First-principles data

Task: estimate the PBEsol result for orthorhombic CsAuHgTe₂ (cesium gold mercury telluride) in Cmme.
Answer: orientationally averaged effective hole mass (harmonic average) 0.468 m0, Hill shear modulus 4.30 GPa, Young's modulus E in the Hill approximation 11.87 GPa, isotropic Poisson ratio (VRH) 0.379 and polycrystalline P-wave velocity 1.747 km s⁻¹

Q: What does TASK give for tetragonal HfSe₂ (hafnium(IV) selenide) in P4₂/nmc?
A: The orientationally averaged effective hole mass (harmonic average) is 0.372 m0.